DFT results

trisilylamine adsorbed on hydroxylated rutile SnO2(110), with 4.7 terminal OH and 4.7 bridging OH per nm² (coverage 0.78 per nm², reacted: split into Si3NH7 (on O) and H2 (unbound), 2 Si-H bonds opened and 1 H-H bond formed) was studied in rev-vdW-DF2//r²SCAN+rVV10 (remark: not checked against measurements; electrons probably enter the slab's conduction band, so it's sensitive to the cell and method; depends on the slab's thickness; other products may be lower), where its ΔE_ads, reactive, from the gas phase (exothermic < 0) equals -2.31 eV.

The reaction SiMe3Cl → C3H8ClSi* + H* (by C-H scission; SiMe3Cl = chlorotrimethylsilane) on bare ruthenium(0001) (1.01 nm² cell) was studied in RPBE//r²SCAN+rVV10 (remark: r2SCAN+rVV10 missed its lab check on barriers), where its E_a from the adsorbed state equals 0.97 eV and its transition-state energy referenced to the reactants at infinite separation equals 1.31 eV.